DFT results

With HSE06+D3(BJ), we obtain for triclinic C26H12F6P2S4 (space group P-1, No. 2) a computed minimum vertical band gap of 1.705 eV.
With rVV10, we obtain for monoclinic C7H7NO2S4 (space group P2_1/c, No. 14) (at 1 GPa) a computed minimum vertical band gap of 1.293 eV.
With TASK, we obtain for Al2NbVO8 (space group Pmma) a computed minimum vertical band gap of 3.778 eV.
With r2SCAN+rVV10, we obtain for monoclinic ordered ZnPb2I5.5Br0.5 (space group Pm, No. 6) a computed minimum vertical band gap of 2.195 eV.
With WC, we obtain for Sc2CuAgO4 (space group C2/m) a computed minimum vertical band gap of 2.331 eV.
With MS2, we obtain for tetragonal ordered Hf0.5Zr0.5O2 (space group I4_1/a, No. 88) a computed minimum vertical band gap of 4.690 eV.
With evGW@r2SCAN, we obtain for orthorhombic C2N2 (space group Pbca, No. 61) (ε_biax = +1% in the (001) plane) a computed minimum vertical band gap of 10.04 eV.
Calculations on ZrSn2Se6 (space group P-3m1) with LDA yield a computed minimum vertical band gap of 0.777 eV.